Computed values

## CoInF6 (space group #2)
r2SCAN+U results
root mean square displacement (RMSD) of F along the crystallographic a axis at 298 K: 0.130 Å
RMS atomic displacement (F, b axis, 298 K): 0.128 Å
rms displacement of F along c at 298 K: 0.126 Å

## orthorhombic DyFeO3
r2SCAN+U results
root mean square displacement (RMSD) of O along the crystallographic a axis at 298 K: 0.072 Å
RMS atomic displacement (O, b axis, 298 K): 0.077 Å
rms displacement of O along c at 298 K: 0.074 Å

## Er(OH)3 (space group P63/m)
r2SCAN results
rms displacement of Er along c at 298 K: 0.063 Å
Er RMS displacement ⊥ c at 298 K: 0.080 Å
rms displacement of O along c at 298 K: 0.095 Å
O RMS displacement ⊥ c at 298 K: 0.092 Å
rms displacement of H along c at 298 K: 0.232 Å
H RMS displacement ⊥ c at 298 K: 0.154 Å

## Rb2LuScS4 (space group #164)
r2SCAN+rVV10 results
rms displacement of Rb along c at 298 K: 0.105 Å
Rb RMS displacement ⊥ c at 298 K: 0.120 Å
rms displacement of Lu along c at 298 K: 0.089 Å
Lu RMS displacement ⊥ c at 298 K: 0.076 Å
rms displacement of Sc along c at 298 K: 0.091 Å
Sc RMS displacement ⊥ c at 298 K: 0.086 Å

## beta-SeO2 (space group #26)
r2SCAN+rVV10 results
root mean square displacement (RMSD) of Se along the crystallographic a axis at 298 K: 0.105 Å
RMS atomic displacement (Se, b axis, 298 K): 0.107 Å
rms displacement of Se along c at 298 K: 0.109 Å
root mean square displacement (RMSD) of O along the crystallographic a axis at 298 K: 0.128 Å
RMS atomic displacement (O, b axis, 298 K): 0.133 Å
rms displacement of O along c at 298 K: 0.137 Å

## NaCaSiO3(OH) (space group #4)
r2SCAN results
root mean square displacement (RMSD) of O along the crystallographic a axis at 298 K: 0.101 Å
RMS atomic displacement (O, b axis, 298 K): 0.094 Å
rms displacement of O along c at 298 K: 0.101 Å

## MgZn3Te4 (space group #121)
r2SCAN+rVV10 results
rms displacement of Mg along c at 298 K: 0.130 Å
Mg RMS displacement ⊥ c at 298 K: 0.128 Å
rms displacement of Zn along c at 298 K: 0.127 Å
Zn RMS displacement ⊥ c at 298 K: 0.127 Å
rms displacement of Te along c at 298 K: 0.110 Å
Te RMS displacement ⊥ c at 298 K: 0.110 Å

## Cd2TeSe (space group #115)
r2SCAN+rVV10 results
rms displacement of Cd along c at 298 K: 0.154 Å
Cd RMS displacement ⊥ c at 298 K: 0.153 Å
rms displacement of Te along c at 298 K: 0.130 Å
Te RMS displacement ⊥ c at 298 K: 0.134 Å
rms displacement of Se along c at 298 K: 0.136 Å
Se RMS displacement ⊥ c at 298 K: 0.129 Å

## TlCrF4 (space group #15)
r2SCAN+U results
root mean square displacement (RMSD) of Tl along the crystallographic a axis at 298 K: 0.179 Å
RMS atomic displacement (Tl, b axis, 298 K): 0.146 Å
rms displacement of Tl along c at 298 K: 0.208 Å
root mean square displacement (RMSD) of Cr along the crystallographic a axis at 298 K: 0.092 Å
RMS atomic displacement (Cr, b axis, 298 K): 0.073 Å
rms displacement of Cr along c at 298 K: 0.077 Å

## BiMg2ZrO6 (space group #146)
r2SCAN results
rms displacement of Bi along c at 298 K: 0.066 Å
Bi RMS displacement ⊥ c at 298 K: 0.061 Å
rms displacement of Mg along c at 298 K: 0.078 Å
Mg RMS displacement ⊥ c at 298 K: 0.071 Å
rms displacement of Zr along c at 298 K: 0.065 Å
Zr RMS displacement ⊥ c at 298 K: 0.059 Å

## Nd4MnOSe6 (space group #186)
r2SCAN results
rms displacement of Nd along c at 298 K: 0.097 Å
Nd RMS displacement ⊥ c at 298 K: 0.125 Å
rms displacement of Mn along c at 298 K: 0.118 Å
Mn RMS displacement ⊥ c at 298 K: 0.119 Å
rms displacement of O along c at 298 K: 0.089 Å
O RMS displacement ⊥ c at 298 K: 0.088 Å

## CsBiO2 (space group #15)
r2SCAN results
root mean square displacement (RMSD) of Cs along the crystallographic a axis at 298 K: 0.153 Å
RMS atomic displacement (Cs, b axis, 298 K): 0.182 Å
rms displacement of Cs along c at 298 K: 0.144 Å
root mean square displacement (RMSD) of Bi along the crystallographic a axis at 298 K: 0.131 Å
RMS atomic displacement (Bi, b axis, 298 K): 0.172 Å
rms displacement of Bi along c at 298 K: 0.105 Å